Simulation summary

## Rb3Sc(OH)6 (R-3c), holes
r2SCAN + SOC results
remark: The holes are so heavy that they may hop rather than move in bands, which the calculation assumes
Seebeck coefficient (1e+18 cm⁻³ doping, 300 K): 792 μV K⁻¹
Seebeck coefficient (1e+19 cm⁻³ doping, 300 K): 594 μV K⁻¹
Seebeck coefficient (1e+20 cm⁻³ doping, 300 K): 396 μV K⁻¹
Seebeck coefficient (1e+21 cm⁻³ doping, 300 K): 200 μV K⁻¹

## SrSe2 (No. 140), hole carriers
r2SCAN + SOC results
remark: The undoped crystal's own electrons and holes change the coefficient by 10 μV/K or more up to 10¹⁸ per cm³ at 900 K, and the second set's often at heavier doping and lower temperature too. Those values hang on the gap, and on giving electrons and holes the same relaxation time. r2SCAN usually makes a gap too narrow. HSE06 gives these bands a gap of 1.47 eV
Seebeck coefficient (1e+18 cm⁻³ doping, 300 K): 430 μV K⁻¹
Seebeck coefficient (1e+19 cm⁻³ doping, 300 K): 238 μV K⁻¹
Seebeck coefficient (1e+20 cm⁻³ doping, 300 K): 85 μV K⁻¹
Seebeck coefficient (1e+21 cm⁻³ doping, 300 K): 28 μV K⁻¹

## lithium peroxide (Li2O2) (No. 71), hole carriers
r2SCAN + SOC results
Seebeck coefficient (1e+18 cm⁻³ doping, 300 K): 610 μV K⁻¹
Seebeck coefficient (1e+19 cm⁻³ doping, 300 K): 412 μV K⁻¹
Seebeck coefficient (1e+20 cm⁻³ doping, 300 K): 222 μV K⁻¹
Seebeck coefficient (1e+21 cm⁻³ doping, 300 K): 80 μV K⁻¹

## Bi10O12(SeO4)3 (No. 5), electrons in the conduction band
r2SCAN + SOC results
Seebeck coefficient (1e+18 cm⁻³ doping, 300 K): -527 μV K⁻¹
Seebeck coefficient (1e+19 cm⁻³ doping, 300 K): -330 μV K⁻¹
Seebeck coefficient (1e+20 cm⁻³ doping, 300 K): -145 μV K⁻¹
Seebeck coefficient (1e+21 cm⁻³ doping, 300 K): -14 μV K⁻¹

## zirconium molybdate (ZrMo2O8) (No. 164), hole carriers
r2SCAN + SOC results
Seebeck coefficient (1e+18 cm⁻³ doping, 300 K): 779 μV K⁻¹
Seebeck coefficient (1e+19 cm⁻³ doping, 300 K): 581 μV K⁻¹
Seebeck coefficient (1e+20 cm⁻³ doping, 300 K): 383 μV K⁻¹
Seebeck coefficient (1e+21 cm⁻³ doping, 300 K): 190 μV K⁻¹

## BaPtTeO6 (No. 149), hole carriers
r2SCAN + SOC results
remark: The holes are so heavy that they may hop rather than move in bands, which the calculation assumes
Seebeck coefficient (1e+18 cm⁻³ doping, 300 K): 734 μV K⁻¹
Seebeck coefficient (1e+19 cm⁻³ doping, 300 K): 536 μV K⁻¹
Seebeck coefficient (1e+20 cm⁻³ doping, 300 K): 341 μV K⁻¹
Seebeck coefficient (1e+21 cm⁻³ doping, 300 K): 166 μV K⁻¹

## Zn(NO3)2·2H2O (No. 14), electrons in the conduction band
HSE06 + SOC results
remark: The electrons are so heavy that they may hop rather than move in bands, which the calculation assumes
Seebeck coefficient (1e+18 cm⁻³ doping, 300 K): -757 μV K⁻¹
Seebeck coefficient (1e+19 cm⁻³ doping, 300 K): -559 μV K⁻¹
Seebeck coefficient (1e+20 cm⁻³ doping, 300 K): -361 μV K⁻¹
Seebeck coefficient (1e+21 cm⁻³ doping, 300 K): -164 μV K⁻¹

## K2Zr(BO3)2 (R-3m), electrons
r2SCAN + SOC results
Seebeck coefficient (1e+18 cm⁻³ doping, 300 K): -512 μV K⁻¹
Seebeck coefficient (1e+19 cm⁻³ doping, 300 K): -316 μV K⁻¹
Seebeck coefficient (1e+20 cm⁻³ doping, 300 K): -139 μV K⁻¹
Seebeck coefficient (1e+21 cm⁻³ doping, 300 K): -39 μV K⁻¹

## AgAlSe2 (P42/m), holes
r2SCAN + SOC results
Seebeck coefficient (1e+18 cm⁻³ doping, 300 K): 519 μV K⁻¹
Seebeck coefficient (1e+19 cm⁻³ doping, 300 K): 323 μV K⁻¹
Seebeck coefficient (1e+20 cm⁻³ doping, 300 K): 144 μV K⁻¹
Seebeck coefficient (1e+21 cm⁻³ doping, 300 K): 40 μV K⁻¹

## ZnVAsO6 (No. 163), hole carriers
r2SCAN + SOC results
Seebeck coefficient (1e+18 cm⁻³ doping, 300 K): 749 μV K⁻¹
Seebeck coefficient (1e+19 cm⁻³ doping, 300 K): 550 μV K⁻¹
Seebeck coefficient (1e+20 cm⁻³ doping, 300 K): 352 μV K⁻¹
Seebeck coefficient (1e+21 cm⁻³ doping, 300 K): 155 μV K⁻¹

## Zn4OS3 (No. 215), electrons in the conduction band
r2SCAN + SOC results
Seebeck coefficient (1e+18 cm⁻³ doping, 300 K): -289 μV K⁻¹
Seebeck coefficient (1e+19 cm⁻³ doping, 300 K): -118 μV K⁻¹
Seebeck coefficient (1e+20 cm⁻³ doping, 300 K): -32 μV K⁻¹

## K2Se3 (Cmc21), holes
HSE06 + SOC results
Seebeck coefficient (1e+18 cm⁻³ doping, 300 K): 648 μV K⁻¹
Seebeck coefficient (1e+19 cm⁻³ doping, 300 K): 450 μV K⁻¹
Seebeck coefficient (1e+20 cm⁻³ doping, 300 K): 254 μV K⁻¹
Seebeck coefficient (1e+21 cm⁻³ doping, 300 K): 81 μV K⁻¹

## C5H8LiNO4 (No. 1), electrons in the conduction band
r2SCAN + SOC results
remark: The electrons are so heavy that they may hop rather than move in bands, which the calculation assumes
Seebeck coefficient (1e+18 cm⁻³ doping, 300 K): -697 μV K⁻¹
Seebeck coefficient (1e+19 cm⁻³ doping, 300 K): -498 μV K⁻¹
Seebeck coefficient (1e+20 cm⁻³ doping, 300 K): -301 μV K⁻¹
Seebeck coefficient (1e+21 cm⁻³ doping, 300 K): -110 μV K⁻¹

## NaPdPS4 (No. 140), hole carriers
r2SCAN + SOC results
remark: The undoped crystal's own electrons and holes change the coefficient by 10 μV/K or more up to 10¹⁸ per cm³ at 900 K, and the second set's often at heavier doping and lower temperature too. Those values hang on the gap, and on giving electrons and holes the same relaxation time. r2SCAN usually makes a gap too narrow. HSE06 gives these bands a gap of 2.25 eV
Seebeck coefficient (1e+18 cm⁻³ doping, 300 K): 552 μV K⁻¹
Seebeck coefficient (1e+19 cm⁻³ doping, 300 K): 355 μV K⁻¹
Seebeck coefficient (1e+20 cm⁻³ doping, 300 K): 174 μV K⁻¹
Seebeck coefficient (1e+21 cm⁻³ doping, 300 K): 59 μV K⁻¹

## cubic rubidium cadmium fluoride (No. 221), hole carriers
HSE06 + SOC results
Seebeck coefficient (1e+18 cm⁻³ doping, 300 K): 694 μV K⁻¹
Seebeck coefficient (1e+19 cm⁻³ doping, 300 K): 496 μV K⁻¹
Seebeck coefficient (1e+20 cm⁻³ doping, 300 K): 297 μV K⁻¹
Seebeck coefficient (1e+21 cm⁻³ doping, 300 K): 104 μV K⁻¹

## molybdenum dibromide dioxide (MoO2Br2) (No. 9), electrons in the conduction band
HSE06 + SOC results
Seebeck coefficient (1e+18 cm⁻³ doping, 300 K): -574 μV K⁻¹
Seebeck coefficient (1e+19 cm⁻³ doping, 300 K): -376 μV K⁻¹
Seebeck coefficient (1e+20 cm⁻³ doping, 300 K): -179 μV K⁻¹
Seebeck coefficient (1e+21 cm⁻³ doping, 300 K): -59 μV K⁻¹

## yttrium oxynitrate (YO(NO3)) (No. 54), electrons in the conduction band
r2SCAN + SOC results
remark: The electrons are so heavy that they may hop rather than move in bands, which the calculation assumes
Seebeck coefficient (1e+18 cm⁻³ doping, 300 K): -790 μV K⁻¹
Seebeck coefficient (1e+19 cm⁻³ doping, 300 K): -592 μV K⁻¹
Seebeck coefficient (1e+20 cm⁻³ doping, 300 K): -393 μV K⁻¹
Seebeck coefficient (1e+21 cm⁻³ doping, 300 K): -192 μV K⁻¹

## potassium cuprate(III) (KCuO2) (No. 63), hole carriers
HSE06 + SOC results
Seebeck coefficient (1e+18 cm⁻³ doping, 300 K): 728 μV K⁻¹
Seebeck coefficient (1e+19 cm⁻³ doping, 300 K): 530 μV K⁻¹
Seebeck coefficient (1e+20 cm⁻³ doping, 300 K): 334 μV K⁻¹
Seebeck coefficient (1e+21 cm⁻³ doping, 300 K): 151 μV K⁻¹

## In2ZrBr6 (P4/mnc), holes
HSE06 + SOC results
Seebeck coefficient (1e+18 cm⁻³ doping, 300 K): 586 μV K⁻¹
Seebeck coefficient (1e+19 cm⁻³ doping, 300 K): 389 μV K⁻¹
Seebeck coefficient (1e+20 cm⁻³ doping, 300 K): 199 μV K⁻¹
Seebeck coefficient (1e+21 cm⁻³ doping, 300 K): 50 μV K⁻¹

## RuBr3 (Pmmn), electrons
HSE06 + SOC results
Seebeck coefficient (1e+18 cm⁻³ doping, 300 K): -640 μV K⁻¹
Seebeck coefficient (1e+19 cm⁻³ doping, 300 K): -441 μV K⁻¹
Seebeck coefficient (1e+20 cm⁻³ doping, 300 K): -243 μV K⁻¹
Seebeck coefficient (1e+21 cm⁻³ doping, 300 K): -64 μV K⁻¹

## M'-yttrium tantalate, hole carriers
HSE06 + SOC results
Seebeck coefficient (1e+18 cm⁻³ doping, 300 K): 604 μV K⁻¹
Seebeck coefficient (1e+19 cm⁻³ doping, 300 K): 407 μV K⁻¹
Seebeck coefficient (1e+20 cm⁻³ doping, 300 K): 219 μV K⁻¹
Seebeck coefficient (1e+21 cm⁻³ doping, 300 K): 81 μV K⁻¹

## Ba2TiOF6 (Cc), electrons
r2SCAN + SOC results
remark: The electrons are so heavy that they may hop rather than move in bands, which the calculation assumes
Seebeck coefficient (1e+18 cm⁻³ doping, 300 K): -838 μV K⁻¹
Seebeck coefficient (1e+19 cm⁻³ doping, 300 K): -640 μV K⁻¹
Seebeck coefficient (1e+20 cm⁻³ doping, 300 K): -442 μV K⁻¹
Seebeck coefficient (1e+21 cm⁻³ doping, 300 K): -249 μV K⁻¹

## HgZnSe2 (No. 33), hole carriers
HSE06 + SOC results
Seebeck coefficient (1e+18 cm⁻³ doping, 300 K): 467 μV K⁻¹
Seebeck coefficient (1e+19 cm⁻³ doping, 300 K): 280 μV K⁻¹
Seebeck coefficient (1e+20 cm⁻³ doping, 300 K): 125 μV K⁻¹
Seebeck coefficient (1e+21 cm⁻³ doping, 300 K): 39 μV K⁻¹

## Bi2ZnF8 (No. 12), electrons in the conduction band
r2SCAN + SOC results
Seebeck coefficient (1e+18 cm⁻³ doping, 300 K): -665 μV K⁻¹
Seebeck coefficient (1e+19 cm⁻³ doping, 300 K): -467 μV K⁻¹
Seebeck coefficient (1e+20 cm⁻³ doping, 300 K): -270 μV K⁻¹
Seebeck coefficient (1e+21 cm⁻³ doping, 300 K): -89 μV K⁻¹

## BaMo2O4(PO4)2 (No. 14), hole carriers
HSE06 + SOC results
remark: The holes are so heavy that they may hop rather than move in bands, which the calculation assumes
Seebeck coefficient (1e+18 cm⁻³ doping, 300 K): 772 μV K⁻¹
Seebeck coefficient (1e+19 cm⁻³ doping, 300 K): 573 μV K⁻¹
Seebeck coefficient (1e+20 cm⁻³ doping, 300 K): 375 μV K⁻¹
Seebeck coefficient (1e+21 cm⁻³ doping, 300 K): 176 μV K⁻¹

## Cd2ZnSe2S (Cmc21), holes
HSE06 + SOC results
Seebeck coefficient (1e+18 cm⁻³ doping, 300 K): 465 μV K⁻¹
Seebeck coefficient (1e+19 cm⁻³ doping, 300 K): 277 μV K⁻¹
Seebeck coefficient (1e+20 cm⁻³ doping, 300 K): 136 μV K⁻¹
Seebeck coefficient (1e+21 cm⁻³ doping, 300 K): 44 μV K⁻¹

## InAl7N8 (No. 8), electrons in the conduction band
r2SCAN + SOC results
Seebeck coefficient (1e+18 cm⁻³ doping, 300 K): -337 μV K⁻¹
Seebeck coefficient (1e+19 cm⁻³ doping, 300 K): -155 μV K⁻¹
Seebeck coefficient (1e+20 cm⁻³ doping, 300 K): -43 μV K⁻¹

## Sr3AlAs3 (Cmce), electrons
r2SCAN + SOC results
Seebeck coefficient (1e+18 cm⁻³ doping, 300 K): -422 μV K⁻¹
Seebeck coefficient (1e+19 cm⁻³ doping, 300 K): -230 μV K⁻¹
Seebeck coefficient (1e+20 cm⁻³ doping, 300 K): -81 μV K⁻¹
Seebeck coefficient (1e+21 cm⁻³ doping, 300 K): -35 μV K⁻¹

## LuBiO4 (No. 14), electrons in the conduction band
r2SCAN + SOC results
Seebeck coefficient (1e+18 cm⁻³ doping, 300 K): -360 μV K⁻¹
Seebeck coefficient (1e+19 cm⁻³ doping, 300 K): -175 μV K⁻¹
Seebeck coefficient (1e+20 cm⁻³ doping, 300 K): -54 μV K⁻¹

## Lu(SeO3)F (No. 11), hole carriers
HSE06 + SOC results
Seebeck coefficient (1e+18 cm⁻³ doping, 300 K): 686 μV K⁻¹
Seebeck coefficient (1e+19 cm⁻³ doping, 300 K): 488 μV K⁻¹
Seebeck coefficient (1e+20 cm⁻³ doping, 300 K): 291 μV K⁻¹
Seebeck coefficient (1e+21 cm⁻³ doping, 300 K): 110 μV K⁻¹

## LiMo2O5(AsO4) (No. 59), hole carriers
r2SCAN + SOC results
Seebeck coefficient (1e+18 cm⁻³ doping, 300 K): 708 μV K⁻¹
Seebeck coefficient (1e+19 cm⁻³ doping, 300 K): 509 μV K⁻¹
Seebeck coefficient (1e+20 cm⁻³ doping, 300 K): 310 μV K⁻¹
Seebeck coefficient (1e+21 cm⁻³ doping, 300 K): 114 μV K⁻¹

## Ca2TeO5 (No. 15), hole carriers
HSE06 + SOC results
Seebeck coefficient (1e+18 cm⁻³ doping, 300 K): 601 μV K⁻¹
Seebeck coefficient (1e+19 cm⁻³ doping, 300 K): 403 μV K⁻¹
Seebeck coefficient (1e+20 cm⁻³ doping, 300 K): 213 μV K⁻¹
Seebeck coefficient (1e+21 cm⁻³ doping, 300 K): 75 μV K⁻¹